First-principles data

YPt₂Pd₃ (0001) surface (#166), film thickness 7.0 Å | r²SCAN+SOC (remark: doubtful: it includes the strain energy of another functional's geometry) | γ_surf 1.5 J/m²
Nb₃As₂P (010) surface (#44), film thickness 5.1 Å | r²SCAN | γ_surf 2.7 J/m²
V3W2Al (P4/mmm), (110) surface, 8.8 Å film | HSE06 (remark: doubtful: it includes the strain energy of another functional's geometry) | γ_surf 2.9 J/m²
IrCo₂NiGa₄ (10-10) surface (#166), film thickness 4.7 Å | PBEsol | γ_surf 1.7 J/m²
Y2NO (R-3m), (10-10) surface, 9.8 Å film | r²SCAN | γ_surf 1.9 J/m²
Cd₂OS (110) surface (#36), film thickness 10.5 Å | r²SCAN (remark: doubtful: the cells may differ in a second way, such as a distortion that only some of them made, so their differences needn't come from the stated change) | γ_surf 0.7 J/m²
ordered Mg₀.₄Cd₀.₂Zn₀.₄Se (100) surface (#44), film thickness 4.1 Å | LDA (remark: doubtful: it includes the strain energy of another functional's geometry) | γ_surf 0.5 J/m²
Co₂PtTe₆ (10-10) surface (#162), film thickness 11.6 Å | BEEF-vdW (remark: doubtful: it includes the strain energy of another functional's geometry) | γ_surf 0.7 J/m²
Co₂AgAl (11-20) surface (#156), film thickness 6.7 Å | r²SCAN | γ_surf 1.4 J/m²
Fe₂CoNi₃ (010) surface (#65), film thickness 20.9 Å | PBEsol | γ_surf 2.7 J/m²
Y₂CS (11-20) surface (#194), film thickness 5.5 Å | LDA (remark: doubtful: it includes the strain energy of another functional's geometry) | γ_surf 1.9 J/m²
Zr5GaSn2 (I4/mcm), (100) surface, 11.1 Å film | BLYP (remark: doubtful: it includes the strain energy of another functional's geometry) | γ_surf 1.1 J/m²
RbGeF₂Cl (010) surface (#11), film thickness 15.0 Å | r²SCAN | γ_surf 0.2 J/m²
CaMg3 (P63/mmc), (10-11) surface, 3.9 Å film | PET-OMAD-S (machine-learned potential) | γ_surf 0.7 J/m²
GdMn₂Si₂ (100) surface (#139), film thickness 7.7 Å | PET-OMat-S (machine-learned potential) | γ_surf 2.0 J/m²
Ti₂TaNi (110) surface (#123), film thickness 8.4 Å | SOGGA | γ_surf 2.4 J/m²
Ru₂AlSi (110) surface (#123), film thickness 8.3 Å | MS-B86bl (remark: doubtful: it includes the strain energy of another functional's geometry) | γ_surf 2.4 J/m²
ZrPd5Zn4 (P4/mmm), (110) surface, 8.5 Å film | r²SCAN | γ_surf 1.4 J/m²
ScPd7Ga2 (I4/mmm), (100) surface, 8.0 Å film | r²SCAN | γ_surf 1.6 J/m²
MgZr₂Ir₃ (101) surface (#123), film thickness 12.4 Å | LDA (remark: doubtful: it includes the strain energy of another functional's geometry) | γ_surf 2.5 J/m²
K₂AuCoO₄ (010) surface (#38), film thickness 8.8 Å | HSE06 | γ_surf 0.2 J/m²
FeAsSe (P21/c), (001) surface, 10.8 Å film | LDA (remark: doubtful: it includes the strain energy of another functional's geometry) | γ_surf 1.3 J/m²
Ta₂Fe₃Co (10-10) surface (#194), film thickness 12.2 Å | EAM (force field) | γ_surf 2.5 J/m²
TaNiSi (P-62m), (10-10) surface, 10.6 Å film | SevenNet-l3i5 (machine-learned potential) | γ_surf 2.5 J/m²